DFT results

Compound  Symmetry  Functional  Remark  Energy difference ΔE with respect to the R3m phase [meV atom⁻¹]
CdZnTe2  P3m1  bond-order (force field)  -  0.49
monoclinic indium(II) selenide  -  r²SCAN+rVV10  doubtful: it includes the strain energy of another functional's geometry  15.19